{"compound": "K2NiF4-type calcium orthogermanate", "system": "O 1s core level", "method": "HSE06", "binding energy below the valence band edge [eV]": 526.91}
{"compound": "YZnAsO", "space_group": "P4/nmm", "system": "holes", "method": "r2SCAN+SOC", "absolute Seebeck coefficient S(T = 600 K) at doping level N = 1e+18 cm⁻³ [μV K⁻¹]": 666, "absolute Seebeck coefficient S(T = 600 K) at doping level N = 1e+19 cm⁻³ [μV K⁻¹]": 469, "absolute Seebeck coefficient S(T = 600 K) at doping level N = 1e+20 cm⁻³ [μV K⁻¹]": 277, "absolute Seebeck coefficient S(T = 600 K) at doping level N = 1e+21 cm⁻³ [μV K⁻¹]": 104}
{"compound": "tetragonal CdCu2SiSe4", "space_group": "I-42m, no. 121", "method": "HSE06+SOC", "900 K intrinsic carrier concentration [per cm³]": 3.7e+15}
{"compound": "tetragonal HfCu4S4", "space_group": "I-42m, no. 121", "system": "at 300 kelvin", "method": "r2SCAN", "50% thermal conductivity accumulation frequency [cm-1]": 34, "90% thermal conductivity accumulation frequency [cm-1]": 77}